## OH-terminated amorphous SiO2 (4.1 OH nm⁻²), band of the Si-O stretch of OH bonded to Si (one mode per cell) at the reacting site after the step O-H* + (O)2Hf(NEtMe)2* → (O)3Hf(NEtMe)* + HNEtMe (earlier: Hf(NEtMe)4 binds at O-H and loses NEtMe as HNEtMe, then the grafted group loses NEtMe as HNEtMe to another O-H), 1.5 nm² cell
rev-vdW-DF2 results
remark: such values missed their lab check in r2SCAN+rVV10; one small patch, and a learned potential made the glass; the product may have lower forms
harmonic vibrational frequency: 1008 cm⁻¹